Simulation summary

SevenNet-l3i5 (machine-learned potential) predicts that ordered Cs<sub>1.5</sub>Rb<sub>0.5</sub>AgP in Pm, #6 has a mean atomic volume of 36.0 A^3/atom.
r²SCAN predicts that Ta<sub>2</sub>Nb<sub>2</sub>CN in P3m1, #156 ((11-20) plane strained biaxially by +2%, remaining dimensions unchanged) has a DOS within ~0.2 eV of E<sub>F</sub> of 0.394 states/eV per atom, a strain energy per atom of 20.16 meV/atom and a mean in-plane normal stress in the tension-positive convention of 11.14 GPa.